GGA-PBE predicts that a neutral O interstitial in PbSi5C6 [P3m1] (36-atom cell) has a largest displacement magnitude among host-lattice atoms of 0.777 Å. GGA-PBEsol predicts that the point defect v(N)^{×} (next to 1 Si) in Mg4SnSi3N8 [P-4] (32-atom supercell) has a largest displacement magnitude among host-lattice atoms of 0.299 Å. GGA-PBE predicts that the point defect N(i)^{×} in Ti2CuAl [Pmmm] (32-atom supercell) has a largest displacement magnitude among host-lattice atoms of 0.102 Å. GGA-PBEsol predicts that a neutral O vacancy (site 3 of 3) in thortveitite (Sc2Si2O7) [C2/m] (33-atom cell) has a largest displacement magnitude among host-lattice atoms of 0.215 Å. GGA-PBEsol predicts that the point defect H(i)^{×} in Zr3TiO8 [I-42m] (24-atom supercell) has a largest displacement magnitude among host-lattice atoms of 0.358 Å. GGA-PBEsol gives the point defect C(i)^{×} in Ru (ruthenium) (36-atom supercell) a largest displacement magnitude among host-lattice atoms of 0.100 Å. r²SCAN predicts that the point defect Cd(i)^{×} in beta-cadmium indium selenide [I-4] (35-atom supercell) has a largest displacement magnitude among host-lattice atoms of 0.296 Å. GGA-PBE gives the point defect H(i)^{×} in Ag (silver) (27-atom supercell) a largest displacement magnitude among host-lattice atoms of 0.036 Å. r²SCAN predicts that the point defect Li(i)^{×} in Ga3AsSb2 [I-4m2] (30-atom supercell) has a largest displacement magnitude among host-lattice atoms of 0.116 Å. GGA-PBE gives the point defect C(i)^{×} in ZrTa5C6 [P-3m1] (36-atom supercell) a largest displacement magnitude among host-lattice atoms of 0.380 Å. GGA-PBEsol gives the point defect Al(i)^{×} in Sc2GaAlO6 [R3] (40-atom supercell) a largest displacement magnitude among host-lattice atoms of 1.817 Å. GGA-PBEsol predicts that a neutral H interstitial in ZnSnN2 [P-6m2] (32-atom cell) has a largest displacement magnitude among host-lattice atoms of 0.682 Å.